Calculated properties

Compound; Symmetry; Case; Method; Work function Φ [eV]
(010) Zn₅PtY₆ surface; Cmmm, no. 65; 14.9 Å film; r²SCAN+SOC; 3.58